Simulation summary

PBE+U predicts that Eu4PdIn12 (Im-3m) has a cell length a of 9.705 Å.

Experimentally, unstrained In1 N1 (P63mc) has a = 3.533, c = 5.692 Å. Experimentally, unstrained In1 N1 (hexagonal, P63mc) has a density of 6.88 g/cm³ (298 K). DFT (PBEsol) gives In1 N1 (-1% uniaxial strain along [0001]) a cell length a of 3.542 Å, a length of lattice vector c of 5.650 Å, a mass per unit volume of 6.971 g/cm^3, a mean NN distance of 2.151 Å, a shortest N–neighbor distance in the first coordination shell of 2.151 Å and a distance from nitrogen to the furthest atom in its first coordination sphere of 2.157 Å.

Measurements on MgSiN2 (Pna21) find a density of 3.12 g/cm³ (X-ray density, X-ray powder diffraction). DFT (PBE) predicts that MgSiN2 (P3m1) has a cell length a of 3.108 Å, a length of lattice vector c of 5.299 Å, a mass per unit volume of 3.011 g/cm^3 and a mean NN distance of 1.793 Å.

DFT (PBE) gives Ge1 Pt2 Si1 (P4/mmm) (remark: doubtful) a cell length a of 3.016 Å and a length of lattice vector c of 6.966 Å.